Simulation summary

- loss of one H atom from adsorbed SiH2 to the Mo(110) surface, leaving SiH* and H*: r²SCAN+rVV10//rev-vdW-DF2 (remark: not checked against measurements) reaction energy for separately adsorbed reactants and products -0.44 eV
- bare Ru(0001) surface, reaction HCOOH → O2CH* + H* (by O-H scission), lateral cell area: 1.01 nm²: RPBE//r²SCAN+rVV10 (remark: not checked against measurements) reaction energy with the products still adsorbed, referenced to the separated reactants -0.92 eV